DFT results

## Ba4ONF2 in P2/m
r2SCAN results
states at the Fermi level: 0.25 per eV per atom

## LaY7Sc2 in Immm
r2SCAN results
states at the Fermi level: 1.25 per eV per atom

## MgNiRh2C in P4/mmm
r2SCAN results
states at the Fermi level: 0.13 per eV per atom

## La2PdZrS5 in Cmc21
r2SCAN results
states at the Fermi level: 0.058 per eV per atom

## Ba2CaPt7Al2 in R-3m
r2SCAN results
states at the Fermi level: 0.32 per eV per atom

## V5Pt4Ga in P4/mmm
r2SCAN results
states at the Fermi level: 0.59 per eV per atom

## TiNi2ZnAl4 in I4/mmm
r2SCAN results
states at the Fermi level: 0.49 per eV per atom

## V2Mn in I4/mmm
r2SCAN results
states at the Fermi level: 0.49 per eV per atom

## Sr2Au2BiSb in P-6m2
r2SCAN+rVV10 results
states at the Fermi level: 0.034 per eV per atom

## Ni2Cu3Al3 in P-62m
r2SCAN results
states at the Fermi level: 0.29 per eV per atom

## CrCo2Ir in Ama2
r2SCAN results
states at the Fermi level: 0.62 per eV per atom

## WNi5Pt6 in Immm
r2SCAN results
states at the Fermi level: 0.68 per eV per atom

## La2Ni4Ga3 in Cmce
r2SCAN results
states at the Fermi level: 0.71 per eV per atom

## Y4Ga3Sn in Pmm2
r2SCAN results
states at the Fermi level: 0.55 per eV per atom

## YZr3Al8 in P3m1
r2SCAN results
states at the Fermi level: 0.40 per eV per atom

## MnNi3 in Pmmm
r2SCAN results
states at the Fermi level: 0.68 per eV per atom

## Ti6IrTe2 in P-62m
r2SCAN results
states at the Fermi level: 0.76 per eV per atom

## La2In2Ga in C2/m
r2SCAN results
states at the Fermi level: 0.61 per eV per atom

## Ba2ZnF7 in C2/c
r2SCAN results
states at the Fermi level: 0.66 per eV per atom

## CaMgAgGa2 in I-4m2
r2SCAN results
states at the Fermi level: 0.50 per eV per atom

## Ti4GaC2 in Cmcm
r2SCAN results
states at the Fermi level: 0.50 per eV per atom

## Y12Co5Ga in Immm
r2SCAN results
states at the Fermi level: 0.63 per eV per atom

## BaPt4In4 in P42/nmc
r2SCAN results
states at the Fermi level: 0.48 per eV per atom

## TiP2 in Pnma
r2SCAN results
states at the Fermi level: 0.20 per eV per atom